According to r2SCAN meta-GGA, orthorhombic Y5Mg2Ni2 (Cmce) has a volume of 26 Å³/atom. According to r2SCAN meta-GGA, YSc2Se4 (Cmcm) has an electrons per atom (filled shells, Y 4d) of 1.8, an electrons per atom (filled shells, Sc 3d) of 1.8, an electrons per atom (filled shells, Se 4p) of 4.8 and a band centre from the Fermi level (filled shells, Se 4p) of -4.51 eV. At the r2SCAN meta-GGA level, tetragonal Co8Pd (I4/mmm) shows an elastic constant (C11) of 352 GPa, an elastic constant (C12) of 70.2 GPa, an elastic constant (C13) of 168 GPa, an elastic constant (C33) of 279 GPa, an elastic constant (C44) of 143 GPa and an elastic constant (C66) of 56.7 GPa. At the r2SCAN meta-GGA level, rhombohedral Li3RhF6 (R-3) shows an elastic constant (C11) of 88.1 GPa, an elastic constant (C12) of 47.4 GPa, an elastic constant (C13) of 42.7 GPa, an elastic constant (C33) of 73.8 GPa, an elastic constant (C44) of 30.5 GPa and an elastic constant (C14) of -5.6 GPa. According to r²SCAN+rVV10, EuCuBi (P63/mmc) has a volume of 26 Å³/atom. At the r2SCAN meta-GGA level, rhombohedral Ni3In2Te2 (R-3m) shows a permittivity at 633 nm (ε1) of 6.4 and a permittivity at 633 nm (ε2) of 17. According to r2SCAN meta-GGA, triclinic GaNpO4(OH)2 (P-1) has a nearest neighbours (O–H) of 0.97 Å, a nearest neighbours (Np–O) of 1.89 Å and a nearest neighbours (Ga–O) of 1.90 Å. According to r2SCAN meta-GGA, orthorhombic Sr3Rh2 (Cmmm) has a volume of 32 Å³/atom.